Calculated properties

Q: What does r2SCAN+U give for triclinic Ca₄Ti₄O₁₁ (P1)?
A: The bulk modulus is 156 GPa.